With PET-OMat-S (machine-learned potential), we obtain for tetragonal CsNa2SbSe4 (I-42m) a stiffness matrix element C44 of 4.76 GPa, a ν_VRH of 0.337, an aggregate compressional wave velocity V_P of 2.542 km s⁻¹, a polycrystalline transverse sound velocity of 1.261 km s⁻¹ and a θ_D^el of 128.5 K.

With PET-OMat-S (machine-learned potential), we obtain for orthorhombic Ta3Ti3WIr5 (Cmm2) a volume of 15.8 Å3/atom.